First-principles data

We ran PET-OMat-S (machine-learned potential) on MnS2 (R-3m) (remark: doubtful: it includes the strain energy of another functional's geometry) and found that its E_form is -0.58 eV atom⁻¹. When MnS2 (Pa-3) is measured, the formation enthalpy is -225.71 kJ/mol, or -0.77978 eV/atom (298 K). We ran PW91 on ReAgS4 (I41/amd) (remark: doubtful: it includes the strain energy of another functional's geometry) and found that its E_form is -0.04 eV atom⁻¹. When Sr2CdOsO6 (Fm-3m) is calculated with AM05 (remark: doubtful: it includes the strain energy of another functional's geometry), the E_form is -1.85 eV atom⁻¹. When MgCoO2 (R-3m) is calculated with DFT (PBEsol), the E_form is -1.72 eV atom⁻¹. We ran PET-MAD-S 1.6 (machine-learned potential) on a 2D sheet of ScSbS3 and found that its E_form is -1.17 eV atom⁻¹. When NiPtCo2Si4 (Pm) is calculated with DFT (PBE), the E_form is -0.58 eV atom⁻¹. When Bi3CoO6 (P1) is calculated with PBE+U, the E_form is -1.46 eV atom⁻¹. We ran SevenNet-0 (machine-learned potential) on La3Ti2N3O4 (I-4m2) and found that its E_form is -2.54 eV atom⁻¹. When Ni2PdRuGe4 (Pm) is calculated with SevenNet-0 (machine-learned potential), the E_form is -0.36 eV atom⁻¹. When TaPF (Cmmm) is calculated with DFT (r2SCAN) (remark: doubtful: it includes the strain energy of another functional's geometry), the E_form is -1.19 eV atom⁻¹. When TaBiPb2O6 (P4/mmm) is calculated with vdW-DF-C09 (remark: doubtful: it includes the strain energy of another functional's geometry), the E_form is -1.66 eV atom⁻¹. When ordered Sn0.125Ge0.75Si0.125 (P3m1) is calculated with r²SCAN+rVV10 (remark: doubtful: it includes the strain energy of another functional's geometry), the E_form is 0.05 eV atom⁻¹. We ran DFT (PBE) on B2AlP3 (P3m1) (remark: doubtful: it includes the strain energy of another functional's geometry) and found that its E_form is -0.26 eV atom⁻¹. When Pd2BaAs2 (I4/mmm) (started as C2/m) is calculated with DFT (PBEsol), the E_form is -0.81 eV atom⁻¹. We ran PET-OMat-S (machine-learned potential) on Co8IrTa2Al (Cm) and found that its E_form is -0.25 eV atom⁻¹. We ran DFT (r2SCAN) on ordered Ti0.5Hf0.5GeSi (C2) (remark: doubtful: it includes the strain energy of another functional's geometry) and found that its E_form is -0.41 eV atom⁻¹.